Relaxed structures from a DFT study of SiHCl3 adsorbed on Ni-terminated δ-Ni2Si(100) (axes b < a < c) precovered with 5.7 Cl per nm²

They can include metastable forms and reference structures, such as a clean host or a free molecule. Learned potentials proposed many of the starting structures, and made any amorphous part.

A slab (Cl9HNi48Si25), relaxed in rev-vdW-DF2 with the first 32 atoms held:
83
Lattice="10.2355 0 0 -0.551 10.2207 0 0 0 27.5" pbc="T T F"
Ni 0.311 1.679 6
Ni 7.85 4.234 6
Ni 5.154 6.789 6
Ni 2.457 9.344 6
Ni 4.737 0.949 6.646
Ni 2.041 3.504 6.646
Ni 9.58 6.059 6.646
Ni 6.883 8.614 6.646
Si 9.008 0.055 6.872
Si 6.311 2.61 6.872
Si 3.615 5.165 6.872
Si 0.918 7.72 6.872
Si 2.542 1.332 7.232
Si -0.155 3.887 7.232
Si 7.384 6.443 7.232
Si 4.687 8.998 7.232
Ni 8.507 2.226 7.459
Ni 5.81 4.782 7.459
Ni 3.114 7.337 7.459
Ni 0.417 9.892 7.459
Ni 6.777 0.401 8.104
Ni 4.081 2.956 8.104
Ni 1.384 5.511 8.104
Ni 8.923 8.067 8.104
Ni 0.762 2.154 8.508
Ni 8.3 4.709 8.508
Ni 5.604 7.264 8.508
Ni 2.907 9.819 8.508
Ni 9.268 0.329 9.154
Ni 6.571 2.884 9.154
Ni 3.874 5.439 9.154
Ni 1.178 7.994 9.154
Si 4.988 1.212 9.287
Si 2.289 3.768 9.286
Si 9.829 6.328 9.318
Si 7.138 8.878 9.317
Si 0.667 10.155 9.731
Si 8.754 2.457 9.792
Si 6.064 5.05 9.759
Si 3.331 7.596 9.792
Ni 2.782 1.586 9.908
Ni 0.081 4.136 9.895
Ni 7.639 6.712 9.948
Ni 4.923 9.247 9.895
Ni 4.502 3.402 10.512
Ni 7.209 0.827 10.562
Ni 1.786 5.965 10.562
Ni 9.385 8.556 10.62
Ni 7.914 4.257 11.011
Ni 5.174 6.855 11.012
Ni 0.328 1.632 11.109
Ni 2.411 9.358 11.107
Ni 4.712 0.883 11.512
Ni 1.977 3.476 11.511
Ni 9.576 5.998 11.564
Ni 6.823 8.61 11.563
Si 6.248 2.55 11.901
Si 3.558 5.099 11.902
Si 0.84 7.681 12.055
Si 8.424 10.196 12.06
Si 2.505 1.295 12.245
Ni 5.769 4.739 12.194
Ni 8.457 2.175 12.342
Si -0.201 3.819 12.263
Si 7.383 6.442 12.304
Ni 3.064 7.284 12.342
Si 4.622 8.948 12.263
Ni 0.393 9.864 12.615
Ni 4.076 2.951 12.841
Ni 6.774 0.427 13.024
Ni 1.41 5.509 13.025
Ni 8.901 8.047 12.977
Cl 6.512 5.521 14.196
H 8.286 7.434 14.205
Cl 0.209 4.165 14.415
Cl 4.954 9.37 14.417
Cl 3.165 1.993 14.535
Cl 7.708 1.961 14.468
Cl 2.868 6.549 14.474
Cl 0.571 9.996 14.992
Si 9.319 8.48 15.145
Cl -0.053 7.04 16.324
Cl 7.863 9.328 16.316

A slab (Cl9HNi48Si25), relaxed in rev-vdW-DF2 with the first 32 atoms held:
83
Lattice="10.2355 0 0 -0.551 10.2207 0 0 0 27.5" pbc="T T F"
Ni 0.311 1.679 6
Ni 7.85 4.234 6
Ni 5.154 6.789 6
Ni 2.457 9.344 6
Ni 4.737 0.949 6.646
Ni 2.041 3.504 6.646
Ni 9.58 6.059 6.646
Ni 6.883 8.614 6.646
Si 9.008 0.055 6.872
Si 6.311 2.61 6.872
Si 3.615 5.165 6.872
Si 0.918 7.72 6.872
Si 2.542 1.332 7.232
Si -0.155 3.887 7.232
Si 7.384 6.443 7.232
Si 4.687 8.998 7.232
Ni 8.507 2.226 7.459
Ni 5.81 4.782 7.459
Ni 3.114 7.337 7.459
Ni 0.417 9.892 7.459
Ni 6.777 0.401 8.104
Ni 4.081 2.956 8.104
Ni 1.384 5.511 8.104
Ni 8.923 8.067 8.104
Ni 0.762 2.154 8.508
Ni 8.3 4.709 8.508
Ni 5.604 7.264 8.508
Ni 2.907 9.819 8.508
Ni 9.268 0.329 9.154
Ni 6.571 2.884 9.154
Ni 3.874 5.439 9.154
Ni 1.178 7.994 9.154
Si 4.987 1.216 9.297
Si 2.294 3.764 9.283
Si 9.826 6.325 9.282
Si 7.136 8.879 9.303
Si 8.748 2.48 9.765
Si 6.056 5.032 9.778
Si 3.359 7.596 9.769
Si 0.653 10.15 9.778
Ni 2.784 1.591 9.9
Ni 0.094 4.149 9.897
Ni 7.63 6.698 9.9
Ni 4.924 9.248 9.894
Ni 7.162 0.806 10.531
Ni 4.533 3.399 10.569
Ni 1.823 5.974 10.568
Ni 9.337 8.542 10.57
Ni 0.385 1.714 11.07
Ni 7.883 4.308 11.071
Ni 5.156 6.795 11.062
Ni 2.462 9.351 11.063
Ni 4.665 0.941 11.532
Ni 2.039 3.507 11.523
Ni 9.59 6.052 11.52
Ni 6.873 8.538 11.541
Si 3.585 5.143 11.921
Si 0.898 7.689 11.92
Si 6.265 2.531 12.013
Si 8.373 10.219 12.02
Ni 8.482 2.197 12.143
Si -0.172 3.863 12.244
Si 4.677 8.991 12.199
Si 2.491 1.31 12.26
Si 7.374 6.387 12.257
Ni 5.781 4.741 12.387
Ni 0.372 9.859 12.385
Ni 3.108 7.333 12.466
Ni 6.752 0.381 12.892
Ni 4.087 2.997 13.023
Ni 1.416 5.534 13.02
Ni 8.966 8.063 13.023
Cl 2.851 1.72 14.431
Cl 0.165 4.19 14.419
Cl 7.826 6.707 14.441
Cl 5.316 4.22 14.543
Cl -0.151 9.388 14.541
Cl 2.567 6.795 14.571
H 5.245 8.066 14.985
Cl 6.843 0.552 15.177
Si 5.422 9.058 16.06
Cl 3.643 9.607 16.869
Cl 6.707 8.434 17.506

A slab (Cl9HNi48Si25), relaxed in rev-vdW-DF2 with the first 32 atoms held:
83
Lattice="10.2355 0 0 -0.551 10.2207 0 0 0 27.5" pbc="T T F"
Ni 0.311 1.679 6
Ni 7.85 4.234 6
Ni 5.154 6.789 6
Ni 2.457 9.344 6
Ni 4.737 0.949 6.646
Ni 2.041 3.504 6.646
Ni 9.58 6.059 6.646
Ni 6.883 8.614 6.646
Si 9.008 0.055 6.872
Si 6.311 2.61 6.872
Si 3.615 5.165 6.872
Si 0.918 7.72 6.872
Si 2.542 1.332 7.232
Si -0.155 3.887 7.232
Si 7.384 6.443 7.232
Si 4.687 8.998 7.232
Ni 8.507 2.226 7.459
Ni 5.81 4.782 7.459
Ni 3.114 7.337 7.459
Ni 0.417 9.892 7.459
Ni 6.777 0.401 8.104
Ni 4.081 2.956 8.104
Ni 1.384 5.511 8.104
Ni 8.923 8.067 8.104
Ni 0.762 2.154 8.508
Ni 8.3 4.709 8.508
Ni 5.604 7.264 8.508
Ni 2.907 9.819 8.508
Ni 9.268 0.329 9.154
Ni 6.571 2.884 9.154
Ni 3.874 5.439 9.154
Ni 1.178 7.994 9.154
Si 4.985 1.212 9.279
Si 2.29 3.765 9.278
Si 9.838 6.323 9.291
Si 7.132 8.887 9.29
Si 0.66 10.148 9.734
Si 8.763 2.46 9.789
Si 6.069 5.055 9.76
Si 3.333 7.605 9.789
Ni 2.781 1.585 9.912
Ni 0.092 4.129 9.898
Ni 7.648 6.721 9.889
Ni 4.915 9.257 9.898
Ni 4.516 3.416 10.531
Ni 7.212 0.828 10.554
Ni 1.787 5.969 10.554
Ni 9.37 8.539 10.614
Ni 7.87 4.238 11.039
Ni 5.157 6.809 11.039
Ni 0.347 1.631 11.119
Ni 2.408 9.377 11.119
Ni 4.698 0.943 11.515
Ni 2.037 3.465 11.514
Ni 9.583 5.972 11.518
Ni 6.796 8.613 11.518
Si 6.274 2.583 11.865
Si 3.59 5.127 11.866
Si 0.817 7.653 12.048
Si 8.396 10.17 12.048
Si -0.171 3.791 12.247
Si 7.351 6.408 12.156
Si 4.593 8.976 12.247
Si 2.488 1.275 12.27
Ni 8.464 2.163 12.339
Ni 3.052 7.29 12.34
Ni 5.81 4.782 12.406
Ni 0.337 9.807 12.591
Ni 6.749 0.447 13.006
Ni 4.16 3.039 12.972
Ni 1.431 5.485 13.006
Ni 8.827 7.966 12.963
H 8.114 7.216 14.065
Cl 3.005 1.82 14.414
Cl 0.25 4.126 14.396
Cl 4.907 9.412 14.396
Cl 7.885 1.79 14.482
Cl 5.364 4.311 14.515
Cl 2.71 6.693 14.482
Cl 0.431 9.896 15.007
Si 9.192 8.349 15.123
Cl -0.19 6.906 16.307
Cl 7.709 9.132 16.308

A slab (Cl9HNi48Si25), relaxed in rev-vdW-DF2 with the first 32 atoms held:
83
Lattice="10.2355 0 0 -0.551 10.2207 0 0 0 27.5" pbc="T T F"
Ni 0.311 1.679 6
Ni 7.85 4.234 6
Ni 5.154 6.789 6
Ni 2.457 9.344 6
Ni 4.737 0.949 6.646
Ni 2.041 3.504 6.646
Ni 9.58 6.059 6.646
Ni 6.883 8.614 6.646
Si 9.008 0.055 6.872
Si 6.311 2.61 6.872
Si 3.615 5.165 6.872
Si 0.918 7.72 6.872
Si 2.542 1.332 7.232
Si -0.155 3.887 7.232
Si 7.384 6.443 7.232
Si 4.687 8.998 7.232
Ni 8.507 2.226 7.459
Ni 5.81 4.782 7.459
Ni 3.114 7.337 7.459
Ni 0.417 9.892 7.459
Ni 6.777 0.401 8.104
Ni 4.081 2.956 8.104
Ni 1.384 5.511 8.104
Ni 8.923 8.067 8.104
Ni 0.762 2.154 8.508
Ni 8.3 4.709 8.508
Ni 5.604 7.264 8.508
Ni 2.907 9.819 8.508
Ni 9.268 0.329 9.154
Ni 6.571 2.884 9.154
Ni 3.874 5.439 9.154
Ni 1.178 7.994 9.154
Si 4.991 1.218 9.302
Si 2.29 3.764 9.294
Si 9.826 6.321 9.291
Si 7.138 8.882 9.307
Si 8.745 2.477 9.781
Si 6.05 5.032 9.787
Si 3.369 7.607 9.761
Si 0.654 10.144 9.787
Ni 2.784 1.588 9.9
Ni 0.088 4.143 9.913
Ni 7.627 6.698 9.899
Ni 4.936 9.261 9.903
Ni 1.824 5.974 10.529
Ni 7.196 0.843 10.57
Ni 4.52 3.396 10.567
Ni 9.335 8.528 10.567
Ni 0.374 1.724 11.027
Ni 7.892 4.297 11.029
Ni 5.149 6.803 11.072
Ni 2.47 9.344 11.074
Ni 4.659 0.946 11.537
Ni 2.045 3.489 11.549
Ni 9.572 6.059 11.545
Ni 6.877 8.531 11.544
Si 3.584 5.148 11.922
Si 0.903 7.689 11.919
Si 6.262 2.522 12.014
Si 8.365 10.214 12.017
Si 4.679 8.994 12.205
Si 2.479 1.312 12.27
Ni 8.486 2.2 12.259
Si -0.108 3.932 12.283
Si 7.377 6.375 12.267
Ni 5.789 4.732 12.36
Ni 0.363 9.867 12.356
Ni 3.118 7.344 12.489
Ni 6.736 0.362 12.912
Ni 1.431 5.556 12.935
Ni 4.092 2.997 13.03
Ni 8.965 8.069 13.029
Cl 9.369 3.125 14.214
Cl 2.834 1.741 14.441
Cl 5.374 4.196 14.526
Cl 7.841 6.702 14.453
Cl -0.171 9.438 14.521
Cl 2.449 6.651 14.569
H 5.213 7.98 14.956
Cl 6.808 0.47 15.198
Si 5.351 8.972 16.037
Cl 3.54 9.518 16.775
Cl 6.578 8.345 17.531

A slab (Cl9HNi48Si25), relaxed in rev-vdW-DF2 with the first 32 atoms held:
83
Lattice="10.2355 0 0 -0.551 10.2207 0 0 0 27.5" pbc="T T F"
Ni 0.311 1.679 6
Ni 7.85 4.234 6
Ni 5.154 6.789 6
Ni 2.457 9.344 6
Ni 4.737 0.949 6.646
Ni 2.041 3.504 6.646
Ni 9.58 6.059 6.646
Ni 6.883 8.614 6.646
Si 9.008 0.055 6.872
Si 6.311 2.61 6.872
Si 3.615 5.165 6.872
Si 0.918 7.72 6.872
Si 2.542 1.332 7.232
Si -0.155 3.887 7.232
Si 7.384 6.443 7.232
Si 4.687 8.998 7.232
Ni 8.507 2.226 7.459
Ni 5.81 4.782 7.459
Ni 3.114 7.337 7.459
Ni 0.417 9.892 7.459
Ni 6.777 0.401 8.104
Ni 4.081 2.956 8.104
Ni 1.384 5.511 8.104
Ni 8.923 8.067 8.104
Ni 0.762 2.154 8.508
Ni 8.3 4.709 8.508
Ni 5.604 7.264 8.508
Ni 2.907 9.819 8.508
Ni 9.268 0.329 9.154
Ni 6.571 2.884 9.154
Ni 3.874 5.439 9.154
Ni 1.178 7.994 9.154
Si 5.004 1.212 9.289
Si 2.287 3.778 9.275
Si 7.141 8.882 9.336
Si 9.826 6.327 9.357
Si 0.667 10.15 9.734
Si 8.74 2.468 9.783
Si 6.067 5.043 9.763
Si 3.343 7.591 9.774
Ni 2.791 1.597 9.851
Ni 0.085 4.131 9.917
Ni 4.934 9.258 9.899
Ni 7.636 6.717 9.977
Ni 7.209 0.853 10.606
Ni 4.537 3.36 10.567
Ni 1.768 5.972 10.576
Ni 9.37 8.574 10.621
Ni 0.339 1.65 11.047
Ni 7.948 4.311 10.999
Ni 5.198 6.88 11.009
Ni 2.426 9.345 11.078
Ni 4.706 0.881 11.518
Ni 2.016 3.454 11.501
Ni 9.62 6.037 11.649
Ni 6.845 8.656 11.588
Si 3.615 5.116 11.802
Si 6.232 2.551 12.009
Si 0.854 7.716 12.042
Si 8.972 0.023 12.089
Si 2.509 1.278 12.105
Ni 5.797 4.753 12.189
Si 4.623 8.902 12.233
Ni 8.444 2.2 12.274
Si -0.145 3.898 12.278
Ni 3.057 7.258 12.3
Si 7.45 6.489 12.352
Ni 0.409 9.904 12.593
Ni 3.955 2.877 13.008
Ni 8.937 8.127 13.003
Ni 6.687 0.436 13.094
Ni 1.582 5.278 13.102
Cl 9.278 3.153 14.206
Cl 6.532 5.583 14.183
H 8.222 7.769 14.275
Cl 2.358 6.989 14.422
Cl 5.121 9.035 14.386
Cl 5.628 2.088 14.461
Cl 2.478 3.696 14.526
Cl 1.465 0.007 14.916
Si 9.411 8.943 14.999
Cl 8.578 0.037 15.81
Cl -0.335 7.632 16.511

A slab (Cl9HNi48Si25), relaxed in rev-vdW-DF2 with the first 32 atoms held:
83
Lattice="10.2355 0 0 -0.551 10.2207 0 0 0 27.5" pbc="T T F"
Ni 0.311 1.679 6
Ni 7.85 4.234 6
Ni 5.154 6.789 6
Ni 2.457 9.344 6
Ni 4.737 0.949 6.646
Ni 2.041 3.504 6.646
Ni 9.58 6.059 6.646
Ni 6.883 8.614 6.646
Si 9.008 0.055 6.872
Si 6.311 2.61 6.872
Si 3.615 5.165 6.872
Si 0.918 7.72 6.872
Si 2.542 1.332 7.232
Si -0.155 3.887 7.232
Si 7.384 6.443 7.232
Si 4.687 8.998 7.232
Ni 8.507 2.226 7.459
Ni 5.81 4.782 7.459
Ni 3.114 7.337 7.459
Ni 0.417 9.892 7.459
Ni 6.777 0.401 8.104
Ni 4.081 2.956 8.104
Ni 1.384 5.511 8.104
Ni 8.923 8.067 8.104
Ni 0.762 2.154 8.508
Ni 8.3 4.709 8.508
Ni 5.604 7.264 8.508
Ni 2.907 9.819 8.508
Ni 9.268 0.329 9.154
Ni 6.571 2.884 9.154
Ni 3.874 5.439 9.154
Ni 1.178 7.994 9.154
Si 4.991 1.21 9.293
Si 2.291 3.767 9.296
Si 9.827 6.326 9.291
Si 7.134 8.879 9.294
Si 8.751 2.496 9.773
Si 6.054 5.052 9.765
Si 3.37 7.595 9.765
Si 0.673 10.15 9.774
Ni 2.789 1.587 9.9
Ni 0.086 4.148 9.9
Ni 7.629 6.706 9.911
Ni 4.938 9.256 9.914
Ni 4.514 3.404 10.523
Ni 1.809 5.969 10.523
Ni 7.23 0.862 10.573
Ni 9.359 8.544 10.572
Ni 0.304 1.671 11.046
Ni 7.844 4.256 11.075
Ni 5.176 6.814 11.104
Ni 2.481 9.339 11.075
Ni 4.745 0.893 11.536
Ni 1.993 3.453 11.535
Ni 9.525 6.063 11.532
Ni 6.877 8.607 11.539
Si 8.985 0.03 11.948
Si 6.271 2.56 11.922
Si 3.542 5.089 11.916
Si 0.871 7.678 11.92
Si 2.552 1.308 12.221
Si -0.18 3.896 12.221
Si 7.327 6.411 12.268
Si 4.661 8.94 12.275
Ni 8.497 2.229 12.45
Ni 5.747 4.73 12.389
Ni 3.066 7.272 12.391
Ni 0.421 9.882 12.45
Ni 4.059 2.921 12.925
Ni 1.349 5.488 12.924
Ni 6.816 0.437 13.03
Ni 8.96 8.105 13.027
Cl 7.734 6.787 14.421
Cl 5.035 9.349 14.432
Cl 5.146 4.05 14.498
Cl 2.412 6.635 14.501
Cl 8.006 1.696 14.559
Cl -0.092 9.366 14.556
Cl 5.083 6.795 17.163
Cl 7.411 9.189 17.294
Cl 8.23 6.022 17.96
Si 6.764 7.439 18.132
H 6.46 7.657 19.559

A slab (Cl6Ni48Si24), relaxed in rev-vdW-DF2 with the first 32 atoms held:
78
Lattice="10.2355 0 0 -0.551 10.2207 0 0 0 27.5" pbc="T T F"
Ni 0.311 1.679 6
Ni 7.85 4.234 6
Ni 5.154 6.789 6
Ni 2.457 9.344 6
Ni 4.737 0.949 6.646
Ni 2.041 3.504 6.646
Ni 9.58 6.059 6.646
Ni 6.883 8.614 6.646
Si 9.008 0.055 6.872
Si 6.311 2.61 6.872
Si 3.615 5.165 6.872
Si 0.918 7.72 6.872
Si 2.542 1.332 7.232
Si -0.155 3.887 7.232
Si 7.384 6.443 7.232
Si 4.687 8.998 7.232
Ni 8.507 2.226 7.459
Ni 5.81 4.782 7.459
Ni 3.114 7.337 7.459
Ni 0.417 9.892 7.459
Ni 6.777 0.401 8.104
Ni 4.081 2.956 8.104
Ni 1.384 5.511 8.104
Ni 8.923 8.067 8.104
Ni 0.762 2.154 8.508
Ni 8.3 4.709 8.508
Ni 5.604 7.264 8.508
Ni 2.907 9.819 8.508
Ni 9.268 0.329 9.154
Ni 6.571 2.884 9.154
Ni 3.874 5.439 9.154
Ni 1.178 7.994 9.154
Si 4.991 1.208 9.286
Si 2.287 3.772 9.286
Si 9.831 6.325 9.309
Si 7.135 8.879 9.309
Si 8.752 2.474 9.782
Si 6.057 5.042 9.767
Si 3.348 7.595 9.782
Si 0.662 10.15 9.764
Ni 2.791 1.595 9.9
Ni 0.089 4.143 9.905
Ni 7.622 6.693 9.909
Ni 4.929 9.255 9.905
Ni 9.327 8.493 10.496
Ni 7.235 0.835 10.573
Ni 4.518 3.418 10.566
Ni 1.793 5.992 10.573
Ni 0.343 1.748 11.075
Ni 7.851 4.242 11.058
Ni 5.161 6.79 11.058
Ni 2.524 9.38 11.075
Ni 4.729 0.95 11.525
Ni 2.042 3.495 11.525
Ni 9.572 5.979 11.547
Ni 6.803 8.602 11.547
Si 6.277 2.584 11.916
Si 3.59 5.129 11.916
Si 0.834 7.661 12.049
Si 8.402 10.188 12.049
Si 2.518 1.307 12.249
Si 7.368 6.426 12.228
Ni 0.383 9.855 12.155
Si -0.171 3.83 12.272
Si 4.632 8.978 12.272
Ni 8.472 2.184 12.376
Ni 3.074 7.299 12.377
Ni 5.8 4.771 12.463
Ni 8.888 8.031 12.813
Ni 6.773 0.442 13.029
Ni 4.108 2.985 13.021
Ni 1.425 5.509 13.029
Cl 2.847 1.653 14.416
Cl 0.221 4.196 14.44
Cl 4.978 9.387 14.44
Cl 8.002 1.673 14.528
Cl 2.587 6.804 14.529
Cl 5.288 4.231 14.56
